Calculated properties

With ωB97M-V//ωB97X-D3(BJ), we obtain for gaseous Si(iPr)Cl2 (name: dichloro(isopropyl)silicon) an adiabatic electron affinity (AEA) of 2.34 eV.
With B2GP-PLYP-D3(BJ)//ωB97X-D3(BJ), we obtain for gaseous NiBr (name: nickel monobromide) (remark: not checked against measurements; the double hybrid and the other functionals disagree; a ground state's spin is unsure; an electronic state is unsure) an adiabatic electron affinity (AEA) of 0.62 eV.
Calculations on gaseous YCl2(CO) (name: carbonyldichloroyttrium) with ωB97M-V//ωB97X-D3(BJ) (remark: not checked against measurements) yield an adiabatic electron affinity (AEA) of 1.20 eV.
With PBE0-D3(BJ)//ωB97X-D3(BJ), we obtain for gaseous BrCN (name: cyanogen bromide) (remark: not checked against measurements) an adiabatic electron affinity (AEA) of 1.34 eV and a negative-ion vertical detachment energy of 3.85 eV.
Calculations on gaseous CF3CH=CF2 (name: 1,1,3,3,3-pentafluoropropene) with PBE0-D3(BJ)//ωB97X-D3(BJ) (remark: this method's mean absolute error is over its lab check's limit) yield an adiabatic electron affinity (AEA) of 0.08 eV.
With r2SCAN-D4//ωB97X-D3(BJ), we obtain for gaseous HSO2 (name: hydridodioxosulfur) (remark: this method's mean absolute error is over its lab check's limit) an adiabatic electron affinity (AEA) of 2.31 eV.
Calculations on gaseous CF3CF2CHF2 (name: 1,1,1,2,2,3,3-heptafluoropropane) with PBE0-D3(BJ)//ωB97X-D3(BJ) (remark: not checked against measurements; the ion is at best metastable) yield an adiabatic electron affinity with substantial bond lengthening in the anion of -0.14 eV and a vertical detachment energy (VDE) of the highly stretched anion of 3.34 eV.
With ωB97M-V//ωB97X-D3(BJ), we obtain for gaseous ZrCp(NMe2)2 (name: (cyclopentadienyl)bis(dimethylamido)zirconium) (remark: not checked against measurements; a ground state's spin is unsure; more diffuse functions might bind the anion more; the ion is at best metastable) an adiabatic electron affinity (AEA) of -0.01 eV and a negative-ion vertical detachment energy of 0.07 eV.
With PBE0-D3(BJ)//ωB97X-D3(BJ), we obtain for gaseous HfMe(NMe2) (name: (dimethylamido)(methyl)hafnium) (remark: not checked against measurements; the spin-orbit correction may lower a closed shell slightly too much; more diffuse functions might bind the anion more) an adiabatic electron affinity (AEA) of 0.27 eV.
Calculations on gaseous VCl2(OEt) (name: dichloro(ethoxo)vanadium) with ωB97M-V//ωB97X-D3(BJ) (remark: not checked against measurements) yield an adiabatic electron affinity (AEA) of 2.14 eV.
With CCSD(T)//ωB97X-D3(BJ), we obtain for gaseous GaH2(NHtBu) (name: (tert-butylamido)dihydridogallium) (remark: not checked against measurements; the ion is at best metastable) an adiabatic electron affinity (AEA) of -0.07 eV and a negative-ion vertical detachment energy of 0.70 eV.
Calculations on gaseous SiF(NEtMe) (name: (ethylmethylamido)fluorosilicon) with ωB97M-V//ωB97X-D3(BJ) (remark: not checked against measurements; the ion is at best metastable) yield an adiabatic electron affinity (AEA) of -0.37 eV.
With ωB97M-V//ωB97X-D3(BJ), we obtain for gaseous CH2CHCF2 (remark: not checked against measurements) an adiabatic electron affinity (AEA) of 0.66 eV.
Calculations on gaseous TeMe(vinyl) (name: methyl(vinyl)tellurium) with CCSD(T)//ωB97X-D3(BJ) (remark: not checked against measurements; the ion is at best metastable) yield an EA_ad (anion is a loosely bound fragment complex) of -0.16 eV and a vertical electron detachment energy of the weakly bound anionic fragment complex of 2.03 eV.
With ωB97M-V//ωB97X-D3(BJ), we obtain for gaseous InMe (name: methylindium) (remark: not checked against measurements; more diffuse functions might bind the anion more) an adiabatic electron affinity (AEA) of 0.10 eV and a negative-ion vertical detachment energy of 0.09 eV.
With B2GP-PLYP-D3(BJ)//ωB97X-D3(BJ), we obtain for gaseous BMe2I (name: iododimethylborane) (remark: not checked against measurements; the ion is at best metastable) an adiabatic electron affinity (AEA) of -0.02 eV and a negative-ion vertical detachment energy of 0.86 eV.
Calculations on gaseous Ru(MeCp) (name: (methylcyclopentadienyl)ruthenium) with r2SCAN-D4//ωB97X-D3(BJ) (remark: not checked against measurements; a ground state's spin is unsure) yield an adiabatic electron affinity (AEA) of 0.64 eV and a negative-ion vertical detachment energy of 0.62 eV.
With ωB97M-V//ωB97X-D3(BJ), we obtain for gaseous HfCl3(PMe3) (name: trichloro(trimethylphosphine)hafnium) (remark: not checked against measurements; a ground state's spin is unsure) an adiabatic electron affinity (AEA) of 0.68 eV.
With ωB97M-V//ωB97X-D3(BJ), we obtain for gaseous GaMe2(tBu) (name: (tert-butyl)dimethylgallium) (remark: not checked against measurements; the ion is at best metastable) an adiabatic electron affinity (AEA) of 0.00 eV and a negative-ion vertical detachment energy of 0.75 eV.
With ωB97M-V//ωB97X-D3(BJ), we obtain for gaseous CF3C(O)CH2 (remark: not checked against measurements) an adiabatic electron affinity (AEA) of 2.55 eV.
With B2GP-PLYP-D3(BJ)//ωB97X-D3(BJ), we obtain for gaseous Al(iPr)Cl2 (name: dichloro(isopropyl)aluminium) (remark: not checked against measurements) an adiabatic electron affinity (AEA) of 0.87 eV and a negative-ion vertical detachment energy of 1.91 eV.
With PBE0-D3(BJ)//ωB97X-D3(BJ), we obtain for gaseous AlH2(NHtBu) (name: (tert-butylamido)dihydridoaluminium) (remark: not checked against measurements; the ion is at best metastable) an adiabatic electron affinity (AEA) of 0.02 eV and a negative-ion vertical detachment energy of 0.69 eV.
With PBE0-D3(BJ)//ωB97X-D3(BJ), we obtain for gaseous ZnEt(NHMe) (name: ethyl(methylamido)zinc) (remark: not checked against measurements; the ion is at best metastable) an adiabatic electron affinity (AEA) of -0.31 eV and a negative-ion vertical detachment energy of 0.45 eV.
With r2SCAN-D4//ωB97X-D3(BJ), we obtain for gaseous Si2 (name: disilicon) (remark: this method's mean absolute error is over its lab check's limit) an adiabatic electron affinity (AEA) of 2.09 eV.
With ωB97M-V//ωB97X-D3(BJ), we obtain for gaseous TiCl(OMe)2 (name: chlorodimethoxotitanium) (remark: not checked against measurements; a ground state's spin is unsure) an adiabatic electron affinity (AEA) of 0.62 eV and a negative-ion vertical detachment energy of 1.07 eV.
Calculations on gaseous CuCl(thf) (name: chloro(tetrahydrofuran)copper) with ωB97M-V//ωB97X-D3(BJ) (remark: not checked against measurements) yield an EA_ad (anion is a loosely bound fragment complex) of 0.21 eV and a vertical electron detachment energy of the weakly bound anionic fragment complex of 1.65 eV.
Calculations on gaseous Si(NiPr2) (name: (diisopropylamido)silicon) with ωB97M-V//ωB97X-D3(BJ) (remark: not checked against measurements; a ground state's spin is unsure; more diffuse functions might bind the anion more) yield an adiabatic electron affinity (AEA) of 0.05 eV and a negative-ion vertical detachment energy of 0.14 eV.
With ωB97M-V//ωB97X-D3(BJ), we obtain for gaseous TaPhF3 (name: trifluoro(phenyl)tantalum) (remark: not checked against measurements) an adiabatic electron affinity (AEA) of 1.43 eV.
With ωB97M-V//ωB97X-D3(BJ), we obtain for gaseous AsH(NHtBu) (name: (tert-butylamido)hydridoarsenic) (remark: not checked against measurements) an adiabatic electron affinity (AEA) of 0.88 eV.
Calculations on gaseous VI2 (name: vanadium diiodide) with B2GP-PLYP-D3(BJ)//ωB97X-D3(BJ) (remark: not checked against measurements; an electronic state is unsure) yield an adiabatic electron affinity (AEA) of 1.99 eV.
With CCSD(T)//ωB97X-D3(BJ), we obtain for gaseous SiH2(nPr) (name: dihydrido(propyl)silicon) an adiabatic electron affinity (AEA) of 1.25 eV.
Calculations on gaseous Sb(NMe2)3 (name: tris(dimethylamido)antimony) with ωB97M-V//ωB97X-D3(BJ) (remark: not checked against measurements; the ion is at best metastable) yield an adiabatic electron affinity (AEA) of -0.29 eV and a negative-ion vertical detachment energy of 0.81 eV.